DFT results

Q: What does r²SCAN give for a (103) slab of BeAu2 (#139) (top layer Au, then Be)?
A: The half the trace of the surface stress tensor (tensile positive) is 3.4 N/m.

Q: What does r²SCAN give for a (0001) slab of C40 vanadium disilicide (#180) (top layer VSi2, then VSi2)?
A: The half the trace of the surface stress tensor (tensile positive) is 3.4 N/m.

Task: estimate the r²SCAN result for a (110) slab of A15 triniobium aluminide (top layer half a layer of Nb, then Nb and Al).
Answer: half the trace of the surface stress tensor (tensile positive) 1.3 N/m

Task: estimate the r2SCAN+rVV10 result for a (10-14) slab of SmTlSe2 (#166) (top layer Se, then TlSm) (remark: 4f levels left out).
Answer: half the trace of the surface stress tensor (tensile positive) 0.4 N/m

Q: What does r²SCAN give for the (010) surface of Sr2Ag3Au (Cm) (ending in Sr2Ag3Au over Sr2Ag3Au)?
A: The half the trace of the surface stress tensor (tensile positive) is 0.5 N/m.

Task: estimate the r²SCAN result for the (100) surface of Lu2Cr2C3 (C2/m) (ending in half a plane of C over Lu).
Answer: half the trace of the surface stress tensor (tensile positive) 1.0 N/m

Q: What does r²SCAN give for a (100) slab of Sc4SrO6 (#63) (top layer Sc4SrO6, then Sc4SrO6)?
A: The half the trace of the surface stress tensor (tensile positive) is 0.6 N/m.

Task: estimate the r²SCAN result for a (001) slab of MnHfSi (#62) (top layer Hf, then Si).
Answer: half the trace of the surface stress tensor (tensile positive) 1.0 N/m